{"formula": "TiPtSe4", "sg": "P2/m", "case": "at 4 GPa", "xc": "DFT (LDA)", "remark": "doubtful", "DOS within ~0.2 eV of EF [states/eV per atom]": 0.307}
{"formula": "Li3Pb", "sg": "#225", "xc": "DFT-PBE", "DOS within ~0.2 eV of EF [states/eV per atom]": 0.327, "average Fermi velocity [10⁵ m/s]": 8.297, "G_Hill [GPa]": 16.87, "VRH Young's modulus [GPa]": 41.52, "stiffness matrix element C11 [GPa]": 34.11, "stiffness matrix element C12 [GPa]": 21.52}
{"formula": "Ag2I3", "sg": "#167", "xc": "RPBE+D3", "DOS within ~0.2 eV of EF [states/eV per atom]": 1.093}
{"formula": "MoVS4", "sg": "#187", "case": "under biaxial strain of +1.5% in the (0001) plane", "xc": "rev-vdW-DF2", "DOS within ~0.2 eV of EF [states/eV per atom]": 0.323, "spin polarisation near the Fermi level [%]": -44.11, "maximum spin magnetic moment on a single atom [μB]": 0.714}
{"formula": "TiVO4", "case": "2D sheet, uniaxially strained in-plane by +1.5%, normal to a shortest lattice vector", "xc": "WC", "DOS within ~0.2 eV of EF [states/eV per atom]": 0.510, "spin polarisation near the Fermi level [%]": 99.98, "maximum spin magnetic moment on a single atom [μB]": 0.774}
{"formula": "Fe3Co2Pt", "sg": "P2/m", "case": "-0.75% biaxial strain in the (001) plane", "xc": "DFT-PBE", "DOS within ~0.2 eV of EF [states/eV per atom]": 0.756, "spin polarisation near the Fermi level [%]": -53.44, "maximum spin magnetic moment on a single atom [μB]": 2.731, "strain energy [meV/atom]": 1.550, "mean in-plane stress (negative in compression) [GPa]": -2.612}
{"formula": "LaMnCo", "sg": "#74", "xc": "DFT-PBEsol", "DOS within ~0.2 eV of EF [states/eV per atom]": 0.897, "spin polarisation near the Fermi level [%]": -7.66, "maximum spin magnetic moment on a single atom [μB]": 2.694}
{"formula": "TiVCN", "sg": "#156", "case": "fixed TiNbCN cell", "xc": "DFT-PBEsol", "DOS within ~0.2 eV of EF [states/eV per atom]": 0.795, "average Fermi velocity [10⁵ m/s]": 2.063, "spin polarisation near the Fermi level [%]": 15.92, "maximum spin magnetic moment on a single atom [μB]": 0.380, "orientationally averaged unscreened plasma frequency [eV]": 3.291, "Drude plasma frequency for light polarized in the basal plane [eV]": 3.578}
{"formula": "GeSn2C2", "sg": "#160", "xc": "rev-vdW-DF2", "DOS within ~0.2 eV of EF [states/eV per atom]": 0.281}
{"formula": "NbReS2Se2", "sg": "#156", "xc": "DFT-r2SCAN", "DOS within ~0.2 eV of EF [states/eV per atom]": 0.593, "spin polarisation near the Fermi level [%]": 19.17, "maximum spin magnetic moment on a single atom [μB]": 0.520}
{"formula": "CoAl", "sg": "#166", "xc": "LDA (VWN)", "DOS within ~0.2 eV of EF [states/eV per atom]": 0.907, "average Fermi velocity [10⁵ m/s]": 2.585, "spin polarisation near the Fermi level [%]": -39.50, "maximum spin magnetic moment on a single atom [μB]": 1.314}
{"formula": "WSnS4", "sg": "#156", "case": "fixed WSnSe4 cell", "xc": "rVV10", "DOS within ~0.2 eV of EF [states/eV per atom]": 0.362}